First-principles data

AuSn8Sb (C222), -2.4% biaxial strain parallel to (001) by r²SCAN -> cell volume per atom 27.1 Å³/atom
Ti2Sn (P63/mmc) by GGA-PBEsol (remark: doubtful) -> D(E) averaged from about 0.2 eV below to about 0.2 eV above EF 0.557 states/eV per atom
Cd2ZnS2Se (Imm2), -3.6% uniaxial strain along [010], other dimensions held by HSE06@PBE -> theoretical direct band gap 2.123 eV
double perovskite Cs2AgInF6 (Fm-3m) by SevenNet-0+D3(BJ) (machine-learned potential) -> formation energy per atom -2.40 eV per atom